DFT results

We ran r2SCAN, with HSE06's ε∞ on Al$_5$Gd$_3$O$_{12}$ garnet and found that its max. Gamma-point phonon frequency (incl. LO/TO splitting) is 850 cm-1.
When YLa$_3$O$_6$ (R-3) is calculated with DD-r2SCANH with spin-orbit coupling, the calculated E$_g$ is 6.4 eV.
We ran r2SCAN+rVV10 on CsIn$_5$Te$_4$O$_{12}$Br$_8$ (P1) and found that its atomic volume is 22 Å³ per atom.
When BiHg$_4$Sr$_4$K$_8$Sb$_3$As$_4$ (Pm) is calculated with r2SCAN+rVV10, the shear modulus of elasticity is 16 GPa.
We ran Boltzmann equation in PET-MAD, on a structure that the potential relaxed and DFT didn't on ZnAuIr$_8$Ta$_9$Ge$_8$ (P31m) (temperature: 300) and found that its relative contribution of four-phonon processes to the scattering of heat-carrying modes at room temperature, from the Boltzmann transport equation with a machine-learned potential is 2.6 %, its MLIP-BTE mean free path Λ$_{50}$ at 50% thermal conductivity accumulation at room temperature is 97.7 nm, its κ$_{lat}$ (a axis, 300 K, MLIP-BTE) is 14.01 W/(m K), its MLIP-BTE κ$_l$ ∥ b at room temperature is 14.01 W/(m K) and its lattice thermal conductivity along [001] at room temperature obtained by solving the BTE with MLIP force constants is 14.41 W/(m K).
We ran r²SCAN on Li2O2 (P-62m) and found that its ΔE$_f$ is -1.5 eV per atom. In experiments on Li2O2 (hexagonal, P63/mmc), the formation enthalpy is -633.9 kJ/mol, or -1.642 eV/atom (298 K).
We ran r²SCAN on YCa$_3$Te$_4$ (P4/mmm) and found that its ρ is 4.76 g/cm3, its energy relative to competing phases is 20 meV/atom, its cohesion energy is 4.24 eV per atom and its N(E$_F$) is 0.24 per eV per atom.
We ran HSE06 on GaK$_3$O$_3$ (P6$_3$/m) and found that its calculated smallest direct gap is 3.67 eV, its ρ is 2.72 g/cm3 and its energy relative to competing phases is 106 meV/atom.